Q: What does GGA-PBEsol give for Hg₂Yb (space group No. 191)?
A: The C13 is 26.47 GPa, the C33 is 74.77 GPa, the C44 is 16.77 GPa, the Poisson's ratio (Voigt–Reuss–Hill average) is 0.314, the polycrystalline longitudinal sound velocity is 2.589 km s⁻¹ and the vt (polycrystal) is 1.349 km s⁻¹.

Task: estimate the GGA-PBEsol result for SrGeF (space group No. 166).
Answer: C13 33.93 GPa, C33 95.45 GPa, C44 40.39 GPa, Poisson's ratio (Voigt–Reuss–Hill average) 0.247, polycrystalline longitudinal sound velocity 4.723 km s⁻¹ and vt (polycrystal) 2.738 km s⁻¹

Task: estimate the GGA-PBEsol result for RuRb₂Cl₄Br₂ (space group No. 139).
Answer: C13 10.81 GPa, C33 19.16 GPa, C44 8.83 GPa, highest spin magnetic moment among all atomic sites 1.303 μ_B, Poisson's ratio (Voigt–Reuss–Hill average) 0.287 and polycrystalline longitudinal sound velocity 2.471 km s⁻¹

Task: estimate the GGA-PBEsol result for Tl₂SeI₄ (space group No. 139).
Answer: C13 7.63 GPa, C33 21.67 GPa, C44 6.13 GPa, Poisson's ratio (Voigt–Reuss–Hill average) 0.280, polycrystalline longitudinal sound velocity 1.985 km s⁻¹ and vt (polycrystal) 1.097 km s⁻¹

Q: What does GGA-PBEsol give for FeYB (space group No. 129)?
A: The C13 is 51.03 GPa, the C33 is 101.7 GPa, the C44 is 45.20 GPa, the highest spin magnetic moment among all atomic sites is 0.798 μ_B, the Poisson's ratio (Voigt–Reuss–Hill average) is 0.233 and the polycrystalline longitudinal sound velocity is 4.948 km s⁻¹.

Task: estimate the GGA-PBEsol result for Pd₂ScLa (space group No. 123).
Answer: C13 81.36 GPa, C33 147.5 GPa, C44 19.36 GPa, Poisson's ratio (Voigt–Reuss–Hill average) 0.384, polycrystalline longitudinal sound velocity 3.955 km s⁻¹ and vt (polycrystal) 1.717 km s⁻¹

Q: What does GGA-PBEsol give for lithium niobate-type magnesium titanate?
A: The C13 is 97.77 GPa, the C33 is 265.2 GPa, the C44 is 73.33 GPa and the Poisson's ratio (Voigt–Reuss–Hill average) is 0.289.

Task: estimate the GGA-PBEsol result for NiCo₂Nb (space group No. 166).
Answer: C13 148.2 GPa, C33 441.9 GPa, C44 108.8 GPa, highest spin magnetic moment among all atomic sites 0.220 μ_B, Poisson's ratio (Voigt–Reuss–Hill average) 0.288 and polycrystalline longitudinal sound velocity 6.511 km s⁻¹

Q: What does GGA-PBEsol give for Rb₂TeBr₄I₂ (space group No. 87)?
A: The C13 is 8.84 GPa, the C33 is 19.16 GPa, the C44 is 4.80 GPa, the Poisson's ratio (Voigt–Reuss–Hill average) is 0.315, the polycrystalline longitudinal sound velocity is 1.967 km s⁻¹ and the vt (polycrystal) is 1.022 km s⁻¹.

Q: What does GGA-PBEsol give for Mn5ZnGa2 (space group I4/mmm) (remark: doubtful)?
A: The C13 is 120.1 GPa, the C33 is 203.8 GPa, the C44 is 117.7 GPa, the highest spin magnetic moment among all atomic sites is 2.736 μ_B, the Poisson's ratio (Voigt–Reuss–Hill average) is 0.265 and the polycrystalline longitudinal sound velocity is 5.681 km s⁻¹.

Task: estimate the GGA-PBEsol result for RaAgSF (space group P4/nmm).
Answer: C13 46.47 GPa, C33 74.91 GPa, C44 32.55 GPa, Poisson's ratio (Voigt–Reuss–Hill average) 0.308, polycrystalline longitudinal sound velocity 3.528 km s⁻¹ and vt (polycrystal) 1.858 km s⁻¹

Q: What does GGA-PBEsol give for IrNi4 (space group I4/m)?
A: The C13 is 206.2 GPa, the C33 is 334.4 GPa, the C44 is 155.4 GPa, the highest spin magnetic moment among all atomic sites is 0.277 μ_B, the Poisson's ratio (Voigt–Reuss–Hill average) is 0.307 and the polycrystalline longitudinal sound velocity is 5.619 km s⁻¹.

Task: estimate the GGA-PBEsol result for CaMnAsH (space group P4/nmm).
Answer: C13 47.87 GPa, C33 81.37 GPa, C44 61.72 GPa, highest spin magnetic moment among all atomic sites 1.784 μ_B, Poisson's ratio (Voigt–Reuss–Hill average) 0.220 and polycrystalline longitudinal sound velocity 5.364 km s⁻¹

Task: estimate the rVV10 result for VZrHfS₆ (space group No. 146).
Answer: C13 14.27 GPa, C33 46.04 GPa, C44 10.16 GPa, highest spin magnetic moment among all atomic sites 1.052 μ_B and Poisson's ratio (Voigt–Reuss–Hill average) 0.252

Task: estimate the GGA-PBEsol result for RaLi₂GeSe₄ (space group No. 121).
Answer: C13 24.49 GPa, C33 45.59 GPa, C44 15.82 GPa, Poisson's ratio (Voigt–Reuss–Hill average) 0.295, polycrystalline longitudinal sound velocity 3.419 km s⁻¹ and vt (polycrystal) 1.845 km s⁻¹

Q: What does GGA-PBEsol give for Al₃Rh₂Mn (space group No. 123)?
A: The C13 is 131.3 GPa, the C33 is 248.2 GPa, the C44 is 128.0 GPa, the highest spin magnetic moment among all atomic sites is 1.753 μ_B, the Poisson's ratio (Voigt–Reuss–Hill average) is 0.265 and the polycrystalline longitudinal sound velocity is 6.640 km s⁻¹.